compound, space group, system, functional, DOS near E_F (about ±0.4 eV) [states/eV per atom]
Sc4RuCo, "I422, tetragonal", "neutral cobalt monovacancy, 24-site supercell", r2SCAN, 1.010
KV3Sb5, P6/mmm, -, rVV10, 0.622